Calculations on NbNi3 (space group P21/m) with MACE-MPA-0 (machine-learned potential) (remark: without LO-TO splitting) yield a highest zone-center phonon of 249 cm-1.
With r²SCAN+SOC, we obtain for MoRu (space group P-3m1) a theoretical band gap of 0.0 eV. Experimentally, Mo0.5Ru0.5 (alloy) has a band gap of 0 eV (a metal, no gap).
Calculations on Fe3Zn (space group I4/mmm) with r2SCAN meta-GGA (remark: doubtful: it relaxed to a cell whose proportions differ from the given one's by over 8%) yield a theoretical band gap of 0.0 eV.
With DFT (PBEsol), we obtain for CrZn3Se4 (space group P-43m) (ferromagnetic (001) sheets with alternating magnetization) a magnetic moment of 0.0 μB/atom.
With PET-OMat-S (machine-learned potential), we obtain for Ti6ZnGa (space group Pm-3) ((001)-plane biaxial strain: +4.5%) an energy relative to the unstrained cell of 45.99 meV/atom and a mean in-plane stress, positive in tension of 8.796 GPa.
Calculations on GdLa2O4Cl (space group P4/mmm) with HSE06 hybrid DFT yield a volume of 19 Å³/atom.
Calculations on HfTi3O8 (space group Immm) (uniaxial strain ε = +1.6% along [100]) with HSE06 hybrid DFT yield a lattice constant a of 6.135 Å, a lattice constant b of 6.501 Å, a lattice constant c of 6.569 Å, a density of 5.705 g/cm³, a mean distance to the nearest neighbour of 1.964 Å and a shortest distance from O to its first shell of neighbours of 1.940 Å.
Calculations on MnTiVO4 (space group Cm) ((010)-plane biaxial strain: -0.8%) with DFT (PBEsol) (remark: doubtful: the average over energy may be far from the value at the Fermi level itself, and can even change the other way) yield a density of states within about 0.2 eV of the Fermi level of 0.404 states/eV per atom.
With optPBE-vdW, we obtain for Mg2CdZnO4 (space group P3m1) ((0001)-plane biaxial strain: +1.2%) an electron effective mass of 0.26 m_e.
With r²SCAN-L, we obtain for PtAlIn (space group P4/nmm) (+2.25% [100] uniaxial strain, lateral dimensions fixed) a density of states within about 0.2 eV of the Fermi level of 0.397 states/eV per atom, an energy relative to the unstrained cell of 4.342 meV/atom and a uniaxial stress, positive in tension of 3.364 GPa.
Calculations on Fe7Mn3PdNi3 (space group P4mm) with PET-OMat-S (machine-learned potential) yield a volume of 11 Å³/atom.
With TM, we obtain for Au8Ag3 (space group C2/m) a theoretical band gap of 0.0 eV.
Calculations on TiRuNi3In3 (space group Amm2) with MACE-MPA-0 (machine-learned potential) yield a shear modulus (Hill average) of 39.81 GPa, a Young's modulus (Hill average) of 108.2 GPa, a Poisson's ratio (Hill average) of 0.360, a longitudinal speed of sound in a polycrystal of 4.498 km/s, a transverse speed of sound in a polycrystal of 2.106 km/s and an elastic Debye temperature of 283.2 K.
With HSE06 hybrid DFT, we obtain for Al4Te3Se3 (space group Cm) a formation energy of -0.8 eV/atom.
Calculations on Rh3IrAl4 (space group P4/mmm) ((110)-plane biaxial strain: +1%) with r2SCAN meta-GGA yield a volume of 13 Å³/atom.
With DFT (PBEsol), we obtain for MgSiO3 (space group P21/c) a lowest optical phonon at the zone centre (negative if imaginary) of 75.84 cm⁻¹.
With r2SCAN meta-GGA, we obtain for TiPd (space group P4/nmm) (on the lattice of TiAg) a density of states within about 0.2 eV of the Fermi level of 0.852 states/eV per atom and a mean Fermi velocity of 2.946 10⁵ m/s.
With PBEsol+DMFT, we obtain for Fe2CoPd3 (space group P2/m) a largest lasting moment of a d shell in the paramagnet of 2.835 μB and a largest instantaneous moment of a d shell of 2.966 μB.
Calculations on AuBiO2 (space group C2/m) with SevenNet-l3i5 (machine-learned potential) yield a volume of 19 Å³/atom.
With HSE06 hybrid DFT, we obtain for RbMg4As3 (space group P4/mmm) a theoretical band gap of 1.7 eV.
Calculations on Mg2AgH5 (space group Cmcm) with PET-MAD-S 1.6 (machine-learned potential) yield a volume of 11 Å³/atom.
With r2SCAN meta-GGA, we obtain for Hf2Nb2C3 (space group C2/m) a density of states within about 0.2 eV of the Fermi level of 0.296 states/eV per atom.
With DFT (PBEsol), we obtain for CaPbTeO6 (space group P312) an elastic constant C33 of 95.33 GPa, an elastic constant C44 of 39.57 GPa, a Poisson's ratio (Hill average) of 0.297, a longitudinal speed of sound in a polycrystal of 4.949 km/s, a transverse speed of sound in a polycrystal of 2.660 km/s and an elastic Debye temperature of 366.3 K.
With DFT (PBEsol), we obtain for Mn4Pd8MgZnBi2 (space group C2/m) a lowest optical phonon at the zone centre (negative if imaginary) of 40.74 cm⁻¹.
Calculations on Zn2SiO4 (space group I-42d) (-3% [001] uniaxial strain, lateral dimensions fixed) with DFT (PBEsol) yield an electron effective mass of 0.34 m_e.
Calculations on C24H18N6 (space group P-1) (P = 1.5 GPa) with HSEsol yield a theoretical band gap of 0.5 eV.
Calculations on PbTiAs2O8 (space group C2/m) with vdW-DF2 (remark: doubtful) yield a hole mass (harmonic mean over directions) of 2.411 m_e.
With HSE06 hybrid DFT, we obtain for NaHf2N3 (space group P-3m1) a theoretical band gap of 3.0 eV.
Calculations on TiFe2Al (space group Fm-3m) with DFT (PBEsol) yield a magnetic moment of 0.2 μB/atom. When TiFe2Al (phase not stated) is measured, the saturation moment per atom is 0.0275 μB (4.2 K).
Calculations on Y3Sc3AsSe5 (space group Cm) with r2SCAN meta-GGA yield a density of 5.394 g/cm³, a mean distance to the nearest neighbour of 2.727 Å, a lattice constant a of 6.887 Å, a lattice constant b of 11.97 Å, a lattice constant c of 6.893 Å and a β of the conventional cell of 109.3 °.
With LAK, we obtain for K2CdH4 (space group I4/mmm) (in the unit cell of K2MgH4) a theoretical smallest direct gap of 3.731 eV.
With evGW0@r²SCAN, we obtain for Hf2ZrTiO8 (space group C2/m) (biaxially strained by +1.5% in the (001) plane, cell otherwise fixed) a theoretical smallest direct gap of 4.655 eV.